Formula & System & Method & Remark & Result \\
\hline
NH2/NH-terminated β-Si3N4(0001) with 6.0 NH2 nm⁻² and 6.0 NH nm⁻² & C atom (in a molecule with no bond to the surface; bonded to 3 C and Ru; one of 3 alike) of intact adsorbed (2,4-dimethylpentadienyl)(ethylcyclopentadienyl)ruthenium, θ = 0.67 nm⁻² & HSE06 ΔSCF on r2SCAN+rVV10 geometries & its lab check passed, but had no case like this & binding energy Eb of the carbon 1s level with respect to the vacuum level of the surface without adsorbates (calibrated to one measured line) 289.76 eV \\
HfO2(-111) (monoclinic, hydroxylated, 2.3 terminal OH nm⁻² + 2.3 bridging OH nm⁻²) & C atom (in C4H10Ga; bonded to 2 H, C and Ga; one of 2 alike) of the adsorbed product of the step O-H* + GaEt3 → O-GaEt2* + C2H6, θ = 0.76 nm⁻² & r2SCAN ΔSCF on r2SCAN+rVV10 geometries & its lab check passed, but had no case like this; the product may have lower forms & binding energy Eb of the carbon 1s level with respect to the vacuum level of the surface without adsorbates (calibrated to one measured line) 288.76 eV \\
bare W(110) & C atom (in CO; bonded to O, and to 4 W of the surface) of the adsorbed product of the step CCTBA → CO* + C11H10Co2O5* (CCTBA dissociates at its Co-C bond), coverage 0.88 per nm² & r2SCAN ΔSCF on r2SCAN+rVV10 geometries & its lab check passed, but had no case like this; the product may have lower forms & BE(C 1s) relative to the Fermi edge with single-line experimental calibration 284.70 eV \\
F-covered α-cristobalite SiO2(101) (F coverage = 4.9 nm⁻²) & C atom (bonded to 2 H, N and C; C-N 1.46 Å, C-C 1.53 Å; one of 3 alike) of intact adsorbed Hf(NEtMe)4, θ = 0.61 nm⁻² & r2SCAN ΔSCF on r2SCAN+rVV10 geometries & its lab check passed, but had no case like this & binding energy Eb of the carbon 1s level with respect to the vacuum level of the surface without adsorbates (calibrated to one measured line) 291.33 eV \\
Mo(110), with half a layer of O in threefold hollows (2×1) & C atom (in C12H30HfN3; bonded to 3 H and C; one of 6 alike) of reacted Hf(NEt2)4 (split into C12H30HfN3 (on O) and C4H10N (on Mo)), coverage 0.55 per nm² & PBEsol ΔSCF on r2SCAN+rVV10 geometries & its lab check passed, but had no case like this; other products may be lower & BE(C 1s) relative to the Fermi edge with single-line experimental calibration 284.54 eV \\
surface-fluorinated bixbyite In2O3(111) (3.4 F_br/nm²) & C atom (in C5HF6O2; bonded to 3 F and C; one of 2 alike) of reacted hexafluoroacetylacetone (enol) (split into C5HF6O2 (on In) and H (on O)), θ = 0.56 nm⁻² & PBEsol ΔSCF on r2SCAN+rVV10 geometries & its lab check passed, but had no case like this; other products may be lower & binding energy Eb of the carbon 1s level with respect to the vacuum level of the surface without adsorbates (calibrated to one measured line) 297.61 eV \\
surface-hydroxylated anatase TiO2(001) (4.7 OH_t/nm²) & C atom (bonded to 3 H and C) of intact adsorbed Si(nPr)(OMe)3, θ = 0.78 nm⁻² & HSE06 ΔSCF on r2SCAN+rVV10 geometries & its lab check passed, but had no case like this; the real surface's full reconstruction is left out & binding energy Eb of the carbon 1s level with respect to the vacuum level of the surface without adsorbates (calibrated to one measured line) 290.24 eV \\
amorphous Al2O3 with a surface OH density of 7.2 nm⁻² & C atom (bonded to 2 H, O and C; one of 4 alike) of intact adsorbed Si(OEt)4, θ = 0.45 nm⁻² & HSE06 ΔSCF on r2SCAN+rVV10 geometries & its lab check passed, but had no case like this; one small patch, and a learned potential made the glass; the surface is metastable, as it has a lower form & binding energy Eb of the carbon 1s level with respect to the vacuum level of the surface without adsorbates (calibrated to one measured line) 292.16 eV \\
bare diamond(100), with symmetric dimers (2×1) & C atom (bonded to H and 2 C, and to C of the surface) of intact adsorbed acetylacetone (enol), coverage 0.99 per nm² & r2SCAN ΔSCF on r2SCAN+rVV10 geometries & at best metastable, as a reacted form is lower & binding energy Eb of the carbon 1s level with respect to the vacuum level of the surface without adsorbates (calibrated to one measured line) 290.27 eV; C 1s relative binding energy (substrate line set to zero) -0.68 eV; C 1s CLS in the initial-state approximation, relative to the substrate peak -0.96 eV; final-state relaxation term in BE(C 1s) − BE(substrate C 1s) 0.28 eV \\
hydroxylated (-111) face of monoclinic-phase ZrO2 bearing 4.5 bridging OH groups per square nanometer & C atom (bonded to O and Ru; one of 2 alike) of intact adsorbed RuCpEt(CO)2, θ = 0.75 nm⁻² & r2SCAN ΔSCF on r2SCAN+rVV10 geometries & its lab check passed, but had no case like this & binding energy Eb of the carbon 1s level with respect to the vacuum level of the surface without adsorbates (calibrated to one measured line) 292.41 eV \\
Si0.5Ge0.5(100)-(2×1):Cl with one Cl per dimer atom & C atom (in C8H24HfN4; bonded to 3 H and N; C-N 1.44 Å; one of 6 alike) of reacted Hf(NMe2)4 (turned into C8H24ClHfN4 (with Cl from the slab, on Si)), θ = 0.82 nm⁻² & HSE06 ΔSCF on r2SCAN+rVV10 geometries & its lab check passed, but had no case like this; one random arrangement of the alloy; other products may be lower & binding energy Eb of the carbon 1s level with respect to the vacuum level of the surface without adsorbates (calibrated to one measured line) 290.71 eV \\
AlN(10-10), with one NH2 on each top Al and one H on each top N & C atom (in C9H17N2Zr; bonded to 3 H and N; one of 4 alike) of the adsorbed product of the step N-H* + ZrCp(NMe2)3 → N-Zr(C5H5)(NMe2)2* + HNMe2, coverage 1.08 per nm² & r2SCAN ΔSCF on r2SCAN+rVV10 geometries & its lab check passed, but had no case like this; the product may have lower forms & binding energy Eb of the carbon 1s level with respect to the vacuum level of the surface without adsorbates (calibrated to one measured line) 289.43 eV \\